Simulation summary

tau-Co23B6; r²SCAN; optical reflectivity R at 450 nm 57 %; optical reflectivity R at 550 nm 61 %; optical reflectivity R at 633 nm 61 %; optical reflectivity R at 650 nm 61 %
HfCo2RuB (P4/mmm); r²SCAN; optical reflectivity R at 450 nm 51 %; optical reflectivity R at 550 nm 51 %; optical reflectivity R at 633 nm 49 %; optical reflectivity R at 650 nm 49 %
BaMgGa (#62); r²SCAN; optical reflectivity R at 450 nm 55 %; optical reflectivity R at 550 nm 50 %; optical reflectivity R at 633 nm 52 %; optical reflectivity R at 650 nm 51 %
Ca3Ga8 (#71); r²SCAN; optical reflectivity R at 450 nm 56 %; optical reflectivity R at 550 nm 57 %; optical reflectivity R at 633 nm 57 %; optical reflectivity R at 650 nm 57 %
HoCd (Pm-3m); r²SCAN; optical reflectivity R at 450 nm 48 %; optical reflectivity R at 550 nm 48 %; optical reflectivity R at 633 nm 51 %; optical reflectivity R at 650 nm 51 %
Pt2Ge (Pnma); r²SCAN; optical reflectivity R at 450 nm 52 %; optical reflectivity R at 550 nm 56 %; optical reflectivity R at 633 nm 56 %; optical reflectivity R at 650 nm 56 %
Ca2Ag2Al3 (#12); r²SCAN; optical reflectivity R at 450 nm 59 %; optical reflectivity R at 550 nm 60 %; optical reflectivity R at 633 nm 61 %; optical reflectivity R at 650 nm 61 %
ZrRhSn (#189); r²SCAN; optical reflectivity R at 450 nm 52 %; optical reflectivity R at 550 nm 53 %; optical reflectivity R at 633 nm 51 %; optical reflectivity R at 650 nm 51 %
Ba2Au15In2 (R-3m); r²SCAN; optical reflectivity R at 450 nm 49 %; optical reflectivity R at 550 nm 60 %; optical reflectivity R at 633 nm 68 %; optical reflectivity R at 650 nm 69 %
Mg2Ir2B (#65); r²SCAN; optical reflectivity R at 450 nm 40 %; optical reflectivity R at 550 nm 46 %; optical reflectivity R at 633 nm 47 %; optical reflectivity R at 650 nm 46 %
ScAgGe (Pnma); r²SCAN; optical reflectivity R at 450 nm 50 %; optical reflectivity R at 550 nm 54 %; optical reflectivity R at 633 nm 56 %; optical reflectivity R at 650 nm 56 %
Ca5Pb3 (#193); r²SCAN; optical reflectivity R at 450 nm 48 %; optical reflectivity R at 550 nm 46 %; optical reflectivity R at 633 nm 46 %; optical reflectivity R at 650 nm 46 %